DFT results

Compound & Functional & Remark & Result \\
\hline
the reaction (Cp)* → cyclo[CCHCHCHCH]* + H* on Si-terminated C54-TiSi2(111) & rev-vdW-DF2 & - & C-H distance in the transition state (breaking bond) 1.56 Å; magnitude of the transition state's imaginary frequency (rigid slab) 964 cm-1; net Bader charge on the adsorbate in the transition state -1.10 e; zero-point correction to the forward barrier -0.21 eV \\
gas-phase dissociative electron attachment e⁻ + SiMe(OMe)2 → SiMe(OMe)⁻ + OCH3 & ωB97M-V//ωB97X-D3(BJ) & not checked against measurements & thermochemical threshold energy at 0 K 3.13 eV \\